Computed values

bare W(110), surface W atom (bonded to 10 W, and to O and C of the adsorbate; level with the adsorbate-free surface's top heavy atom; one of 2 alike) beside reacted tricarbonyl(2,3-dimethylbutadiene)ruthenium (split into C8H10O2Ru (on W) and CO (on W)), coverage 0.88 per nm²; RPBE ΔSCF on r2SCAN+rVV10 geometries (remark: its lab check passed, but had no case like this; other products may be lower); W 4f7/2 core-level binding energy (CLBE, Fermi-level reference, aligned to one measured peak) 31.52 eV; W 4f7/2 core-level shift with respect to the substrate line 0.13 eV
dissociative electron attachment to gas-phase AlCl3 yielding AlCl2⁻ + Cl; ωB97M-V//ωB97X-D3(BJ) (remark: not checked against measurements); thermochemical threshold Eth(0 K) 2.58 eV